First-principles data

Compound  Symmetry  Case  Functional  Remark  Result
monoclinic ZrO$_2$  P2$_1$/c, no. 14  Sr$_{\mathrm{Zr}}$–C$_{\mathrm{O}}$ center, charge -1, spin 1/2, on the O site with 3 Zr at a mean 2.09 Å, about C1 symmetry, nucleus: O with 4 Zr at 2.13 to 2.27 Å, 2.71 Å from the atom with the most spin  PBEsol on HSE06 geometries  -  isotropic hyperfine parameter a for ¹⁷O -4.56 MHz; electron–nuclear dipolar coupling constant T for ¹⁷O (A∥ = A$_{iso}$ + 2T) -1.93 MHz; ¹⁷O quadrupolar coupling constant C$_Q$ -0.81 MHz; net spin within the atom's Voronoi cell 0.014 electrons
hexagonal La$_2$O$_3$  P-3m1, no. 164  N$_{\mathrm{O}}$–Al$_{\mathrm{La}}$ center, charge +2, spin 1/2, on the O site with 4 La at a mean 2.39 Å, about C1 symmetry, nucleus: O with 5 La at 2.42 to 2.98 Å, 3.14 Å from the atom with the most spin  PBEsol on HSE06 geometries  -  isotropic hyperfine parameter a for ¹⁷O -5.33 MHz; electron–nuclear dipolar coupling constant T for ¹⁷O (A∥ = A$_{iso}$ + 2T) -5.55 MHz; ¹⁷O quadrupolar coupling constant C$_Q$ 0.80 MHz; net spin within the atom's Voronoi cell 0.037 electrons
HfZrO$_4$  Pc, no. 7  V$_{\mathrm{O}}$–Sr$_{\mathrm{Hf}}$ center, polar orthorhombic phase, Hf and Zr in alternate (001) planes, charge +1, spin 1/2, on the O site with 2 Hf and 1 Zr at a mean 2.11 Å, about C1 symmetry, nucleus: O with 1 Hf at 2.11 Å, 2 Zr at 2.17 to 2.18 Å and 1 Sr at 2.72 Å, 2.67 Å from the atom with the most spin  HSE06  this charge is never the stable one  isotropic hyperfine parameter a for ¹⁷O -5.14 MHz; electron–nuclear dipolar coupling constant T for ¹⁷O (A∥ = A$_{iso}$ + 2T) -3.21 MHz; net spin within the atom's Voronoi cell 0.017 electrons; integrated s spin density inside the atomic PAW sphere 0.001 electrons; site-projected net spin of p character (PAW sphere) 0.015 electrons
low quartz (SiO$_2$)  -  Hf$_{\mathrm{Si}}$–Ge$_{\mathrm{Si}}$ center, charge -1, spin 1/2, about C1 symmetry, nucleus: O with 1 Si at 1.59 Å and 1 Ge at 1.83 Å, 1.83 Å from the atom with the most spin  r2SCAN on HSE06 geometries  a lower, rearranged state exists; in a test radical the isotropic part was over 25% off the all-electron value  isotropic hyperfine parameter a for ¹⁷O -144 MHz; electron–nuclear dipolar coupling constant T for ¹⁷O (A∥ = A$_{iso}$ + 2T) -20.8 MHz
tetragonal HfSiO$_4$  I4$_1$/amd, no. 141  point defect Ni$_{\mathrm{Hf}}$, charge -1, spin 3/2, about Cs symmetry, nucleus: O with 1 Si at 1.62 Å and 1 Hf at 2.09 Å, 2.35 Å from the atom with the most spin  HSE06  -  isotropic hyperfine parameter a for ¹⁷O -12.4 MHz; electron–nuclear dipolar coupling constant T for ¹⁷O (A∥ = A$_{iso}$ + 2T) -6.36 MHz; ¹⁷O quadrupolar coupling constant C$_Q$ 3.44 MHz; nuclear quadrupole coupling asymmetry η 0.55; net spin within the atom's Voronoi cell 0.102 electrons; integrated s spin density inside the atomic PAW sphere 0.005 electrons
polar orthorhombic HfO$_2$  Pca2$_1$, no. 29  Sc$_{\mathrm{Hf}}$–Al$_{\mathrm{Hf}}$ center, charge -1, spin 1/2, about C1 symmetry, nucleus: O with 1 Al at 1.99 Å and 2 Hf at 2.05 to 2.17 Å, 2.32 Å from the atom with the most spin  r2SCAN on HSE06 geometries  this charge is never the stable one; the electron may be partly the host's own; in a test radical the isotropic part was over 25% off the all-electron value  isotropic hyperfine parameter a for ¹⁷O -51.5 MHz; electron–nuclear dipolar coupling constant T for ¹⁷O (A∥ = A$_{iso}$ + 2T) -35.6 MHz
beta-Ga2O3  C2/m  Ca on Ga's site next to Li on Ga's site, charge 0, spin 1/2, on the Ga site with 4 O at a mean 1.84 Å and the Ga site with 6 O at a mean 2.00 Å, about C1 symmetry, nucleus: O with 1 O at 1.31 Å, 1 Ga at 2.18 Å and 1 Ca at 2.43 Å, with the most spin  PBEsol on HSE06 geometries  -  isotropic hyperfine parameter a for ¹⁷O -22.6 MHz; electron–nuclear dipolar coupling constant T for ¹⁷O (A∥ = A$_{iso}$ + 2T) -80.9 MHz; ¹⁷O quadrupolar coupling constant C$_Q$ 14.0 MHz; net spin within the atom's Voronoi cell 0.477 electrons
corundum (Al$_2$O$_3$)  -  point defect Hg$_{\mathrm{Al}}$, charge +2, spin 1/2, about C1 symmetry, nucleus: O with 3 Al at 1.84 to 1.96 Å and 1 Hg at 2.10 Å, 4.22 Å from the atom with the most spin  DD-PBE0 on HSE06 geometries  -  isotropic hyperfine parameter a for ¹⁷O -44.2 MHz; electron–nuclear dipolar coupling constant T for ¹⁷O (A∥ = A$_{iso}$ + 2T) -44.8 MHz; ¹⁷O quadrupolar coupling constant C$_Q$ -5.87 MHz; net spin within the atom's Voronoi cell 0.252 electrons
rock salt MgO  -  point defect Tc$_{\mathrm{Mg}}$, charge +1, spin 1, about D4h symmetry, nucleus: O with 6 Mg at 2.07 to 2.12 Å, 4.69 Å from the atom with the most spin, mean of 16 alike  r2SCAN on HSE06 geometries  in a test radical the isotropic part was over 25% off the all-electron value  isotropic hyperfine parameter a for ¹⁷O -0.29 MHz; electron–nuclear dipolar coupling constant T for ¹⁷O (A∥ = A$_{iso}$ + 2T) -0.17 MHz
cubic Y$_2$O$_3$  -  H$_{\mathrm{i}}$–Ge$_{\mathrm{Y}}$ center, charge -1, spin 1/2, on the Y site with 6 O at a mean 2.28 Å, about C1 symmetry, nucleus: O with 1 Ge at 1.93 Å and 3 Y at 2.24 to 2.41 Å, 1.93 Å from the atom with the most spin  HSE06  this charge is never the stable one  isotropic hyperfine parameter a for ¹⁷O -3.28 MHz; electron–nuclear dipolar coupling constant T for ¹⁷O (A∥ = A$_{iso}$ + 2T) -7.90 MHz; ¹⁷O quadrupolar coupling constant C$_Q$ -2.72 MHz; nuclear quadrupole coupling asymmetry η 0.25; net spin within the atom's Voronoi cell 0.053 electrons; integrated s spin density inside the atomic PAW sphere 0.001 electrons
diamond (C)  -  O$_{\mathrm{C}}$–Al$_{\mathrm{C}}$ center, charge -2, spin 1/2, about C1 symmetry, nucleus: O with 1 C at 1.29 Å and 1 Al at 1.64 Å, part of the defect, 1.88 Å from the atom with the most spin  DD-PBE0 on HSE06 geometries  -  isotropic hyperfine parameter a for ¹⁷O -209 MHz; electron–nuclear dipolar coupling constant T for ¹⁷O (A∥ = A$_{iso}$ + 2T) -15.7 MHz; ¹⁷O quadrupolar coupling constant C$_Q$ -9.79 MHz; net spin within the atom's Voronoi cell 0.116 electrons
sinoite (Si$_2$N$_2$O)  -  O$_{\mathrm{N}}$–B$_{\mathrm{Si}}$ center, charge -1, spin 1/2, about C1 symmetry, nucleus: O with 2 Si at 1.60 to 1.64 Å, 2.92 Å from the atom with the most spin  DD-PBE0 on HSE06 geometries  this charge is never the stable one  isotropic hyperfine parameter a for ¹⁷O -51.8 MHz; electron–nuclear dipolar coupling constant T for ¹⁷O (A∥ = A$_{iso}$ + 2T) -8.30 MHz; ¹⁷O quadrupolar coupling constant C$_Q$ -5.19 MHz; net spin within the atom's Voronoi cell 0.073 electrons
rutile GeO2  P42/mnm  Al on Ge's site next to N on O's site, charge +1, spin 1/2, about C1 symmetry, nucleus: O with 1 N at 1.42 Å, 1 Al at 1.97 Å and 1 Ge at 2.03 Å, 1.42 Å from the atom with the most spin  HSE06  this charge is never the stable one  isotropic hyperfine parameter a for ¹⁷O -9.20 MHz; electron–nuclear dipolar coupling constant T for ¹⁷O (A∥ = A$_{iso}$ + 2T) -14.7 MHz; ¹⁷O quadrupolar coupling constant C$_Q$ -12.7 MHz; nuclear quadrupole coupling asymmetry η 0.48; net spin within the atom's Voronoi cell 0.068 electrons; integrated s spin density inside the atomic PAW sphere 0.001 electrons
rutile SnO$_2$  P4$_2$/mnm, no. 136  point defect Tc$_{\mathrm{Sn}}$, charge 0, spin 3/2, about D2h symmetry, nucleus: O with 1 Tc at 2.03 Å and 2 Sn at 2.07 Å, 2.03 Å from the atom with the most spin, mean of 2 alike  r2SCAN on HSE06 geometries  in a test radical the isotropic part was over 25% off the all-electron value  isotropic hyperfine parameter a for ¹⁷O -1.72 MHz; electron–nuclear dipolar coupling constant T for ¹⁷O (A∥ = A$_{iso}$ + 2T) -2.47 MHz
antiferrodistortive SrTiO$_3$  -  vanadium substitutional on titanium, charge 0, spin 1/2, about C1 symmetry, nucleus: O with 1 Ti at 1.89 Å, 1 V at 1.99 Å and 2 Sr at 2.68 to 2.74 Å, 1.99 Å from the atom with the most spin, mean of 2 alike  DD-PBE0 on HSE06 geometries  some of the distortion may be the host's own  isotropic hyperfine parameter a for ¹⁷O 2.90 MHz; electron–nuclear dipolar coupling constant T for ¹⁷O (A∥ = A$_{iso}$ + 2T) -2.73 MHz; ¹⁷O quadrupolar coupling constant C$_Q$ -1.81 MHz; net spin within the atom's Voronoi cell 0.015 electrons
anatase (TiO$_2$)  -  N$_{\mathrm{O}}$–N$_{\mathrm{O}}$ center, charge -1, spin 1/2, about C1 symmetry, nucleus: O with 3 Ti at 1.92 to 2.00 Å, 2.75 Å from the atom with the most spin  DD-PBE0 on HSE06 geometries  this charge is never the stable one  isotropic hyperfine parameter a for ¹⁷O -8.53 MHz; electron–nuclear dipolar coupling constant T for ¹⁷O (A∥ = A$_{iso}$ + 2T) -6.13 MHz; ¹⁷O quadrupolar coupling constant C$_Q$ -0.92 MHz; net spin within the atom's Voronoi cell 0.037 electrons
zircon-type ZrSiO$_4$  -  point defect N$_{\mathrm{O}}$, charge +3, spin 1, about C1 symmetry, nucleus: O with 1 Si at 1.62 Å and 2 Zr at 2.16 to 2.27 Å, 2.53 Å from the atom with the most spin  r2SCAN on HSE06 geometries  this charge is never the stable one; a lower, rearranged state exists; in a test radical the isotropic part was over 25% off the all-electron value  isotropic hyperfine parameter a for ¹⁷O -9.80 MHz; electron–nuclear dipolar coupling constant T for ¹⁷O (A∥ = A$_{iso}$ + 2T) -5.27 MHz
wurtzite ZnO  P6$_3$mc, no. 186  point defect Cr$_{\mathrm{Zn}}$, charge +1, spin 3/2, about Cs symmetry, nucleus: O with 1 Cr at 1.88 Å and 3 Zn at 2.03 to 2.05 Å, 1.88 Å from the atom with the most spin  HSE06  -  isotropic hyperfine parameter a for ¹⁷O 1.83 MHz; electron–nuclear dipolar coupling constant T for ¹⁷O (A∥ = A$_{iso}$ + 2T) 3.12 MHz; ¹⁷O quadrupolar coupling constant C$_Q$ -1.50 MHz; nuclear quadrupole coupling asymmetry η 0.15; net spin within the atom's Voronoi cell 0.034 electrons; integrated s spin density inside the atomic PAW sphere -0.001 electrons